First-principles data

r²SCAN+rVV10 and r²SCAN predicts that ordered In₀.₂₅Ga₀.₇₅Se (P6₃mc) has a single-crystal elastic constant C11 of 93.3 GPa, a single-crystal elastic constant C12 of 26.6 GPa, a single-crystal elastic constant C13 of 10.5 GPa, a single-crystal elastic constant C33 of 33.7 GPa and a single-crystal elastic constant C44 of 9.3 GPa. DFT-r2SCAN predicts that AsCdGeP (Cc) has a single-crystal elastic constant C44 of 47.2 GPa, a single-crystal elastic constant C55 of 47.1 GPa, a single-crystal elastic constant C66 of 26.2 GPa, a single-crystal elastic constant C15 of -1.0 GPa, a single-crystal elastic constant C25 of 1.1 GPa and a single-crystal elastic constant C35 of -1.0 GPa. DFT-r2SCAN predicts that thallium(I) orthovanadate (Imm2) has a single-crystal elastic constant C44 of 9.4 GPa, a single-crystal elastic constant C55 of 9.7 GPa and a single-crystal elastic constant C66 of 10.2 GPa. DFT-r2SCAN gives BeCd₄S₅ (I4̄) a single-crystal elastic constant C11 of 90.8 GPa, a single-crystal elastic constant C12 of 49.8 GPa, a single-crystal elastic constant C13 of 57.4 GPa, a single-crystal elastic constant C33 of 87.2 GPa, a single-crystal elastic constant C44 of 32.2 GPa and a single-crystal elastic constant C66 of 25.7 GPa. r²SCAN+rVV10 and r²SCAN gives CdGaSSb (R3m) a single-crystal elastic constant C11 of 100 GPa, a single-crystal elastic constant C12 of 38.6 GPa, a single-crystal elastic constant C13 of 33.8 GPa, a single-crystal elastic constant C33 of 110 GPa, a single-crystal elastic constant C44 of 20.4 GPa and a single-crystal elastic constant C14 of -8.3 GPa. DFT-r2SCAN gives B₆Mg₄O₁₃ (I4̄3m) a single-crystal elastic constant C11 of 301 GPa, a single-crystal elastic constant C12 of 125 GPa and a single-crystal elastic constant C44 of 96.2 GPa. DFT-r2SCAN predicts that LS2 (Ccc2) has a single-crystal elastic constant C11 of 127 GPa, a single-crystal elastic constant C12 of 67.9 GPa, a single-crystal elastic constant C13 of 40.0 GPa, a single-crystal elastic constant C22 of 179 GPa, a single-crystal elastic constant C23 of 41.3 GPa and a single-crystal elastic constant C33 of 150 GPa. DFT-r2SCAN gives BaGeMg₃N₄ (Cm) a single-crystal elastic constant C44 of 76.5 GPa, a single-crystal elastic constant C55 of 83.4 GPa, a single-crystal elastic constant C66 of 84.6 GPa, a single-crystal elastic constant C15 of 2.2 GPa, a single-crystal elastic constant C25 of 0.3 GPa and a single-crystal elastic constant C35 of -8.1 GPa.